Computed values

Within PBEsol ΔSCF on r2SCAN geometries, an O atom (bonded to 3 Hf at 2.02 to 2.38 Å and 1 Ta at 2.20 Å; 2.1 Å into the monoclinic HfO2(001) from the electrode's outer plane) in a stack of monoclinic HfO2(001) film with TaC(001) top and bottom electrodes (remark: atoms' shifts narrowly missed their lab check; one small model of the interface; the shift's zero is unsure by a few tenths of an eV) is found to have a core-level shift (CLS) of O 1s from its mean binding energy in (001)-oriented monoclinic HfO2 between 3 and 5.5 Å from the metal of -0.11 eV, an initial-state (IS) core-level shift ΔE_IS of O 1s, with the mean binding energy 3 to 5.5 Å away from the metal in monoclinic HfO2(001) taken as zero of 0.06 eV and a core-hole screening contribution to the O 1s binding-energy shift, referenced to the mean line in monoclinic HfO2(001) between 3 and 5.5 Å from the metal of -0.17 eV.
the aqueous-phase oxidation of SiF3-SnH3 (a model cluster for SiGeSn) with H2O2 at the Si-Sn bond (3 more waters included explicitly, 1 mol dm⁻³ etchant, oxidation proceeds stepwise) was studied in r2SCAN-D4/SMD//B3LYP-D4 (remark: this method missed its lab check; the change with temperature is unreliable), where its log10 of the per-bond transition state theory rate in s⁻¹ at 80 °C in 1 M etchant equals 2.7.
Within rev-vdW-DF2, chd adsorbed on Ru(0001) precovered with 9.8 O per nm² (1.02 nm² cell, chd: 1,3-cyclohexadiene) (remark: the layer rearranges into a higher form than its reference, and a lower one may exist) is found to have a minimum adsorbate–surface C–Ru distance of 2.20 Å and a largest C-C bond length inside the adsorbate of 1.54 Å.
Within r²SCAN, the fcc Rh(111)/TiN(001)/fcc Rh(111) junction with 4 atomic layers of rock-salt TiN (stack listed bottom to top, 16:11:16 surface unit cells, maximum strain 1.6%, twist between close-packed rows of successive crystals 4° then 4°, leads twinned) (remark: an idealized interface) is found to have a d_int (lower Rh to TiN) of 2.26 Å, a minimum Rh–N separation across the lower Rh/TiN interface of 2.20 Å and a minimum Rh–Ti separation across the lower Rh/TiN interface of 2.39 Å.
Os2LaSi2 [I4/mmm] (r2SCAN-optimized geometry) was studied in r2SCAN + SOC + Boltzmann transport with a constant mean free path (remark: the same calculation in r2SCAN missed its lab check; so anisotropic that a polycrystal's value can lie far from the mean), where its single-band carrier concentration at 295 K from the absolute value of the mean R_H equals 2.08 ×10²² cm⁻³ and its Hall mobility per nanometre of carrier mean free path (T = 295 K) equals 1.84 cm2/V·s.
Within binary-encounter-Bethe (BEB) theory on Hartree-Fock orbitals with an ωB97M-V threshold, gaseous Ni(dmap)2 (name: bis(1-dimethylamino-2-propoxo)nickel) (remark: not checked against measurements; Hartree-Fock's electronic state may differ from DFT's) is found to have a peak total electron-impact ionisation cross-section of 34.6 Å² and a position of the maximum in the electron ionisation cross-section of 88 eV.
Within r²SCAN, cation-deficient rocksalt AlN with 18.8% Hf and 6.25% compensating vacancies on the cation sublattice (zero pressure, one Al36Hf9N48 SQS) (remark: not checked against measurements) is found to have an a lattice parameter of 4.180 Å.
the reaction MoN(CO)2* → Mo(CO)2* + N* on Mo(110) was studied in harmonic transition-state theory on RPBE//rev-vdW-DF2, where its log10 k_fwd (s⁻¹) at 200 °C equals 4.3, its log10 k_fwd (s⁻¹) at 300 °C equals 5.8, its log10 k_fwd (s⁻¹) at 400 °C equals 6.8 and its 300 °C reverse rate constant per site at unit coverages, log10(k/s⁻¹) equals 7.3.